First-principles data

Task: estimate the DFT-PBEsol result for a (50-51) twin in TaN (WC prototype) (remark: not checked against measurements; a lower structure may exist).
Answer: grain boundary energy 2.631 J/m2

Task: estimate the DFT-r2SCAN result for the Σ59 (553)[1-10] symmetric tilt grain boundary in rock-salt TiN (remark: not checked against measurements).
Answer: grain boundary energy 2.478 J/m2 and V<sub>xs</sub>/A 0.52 Å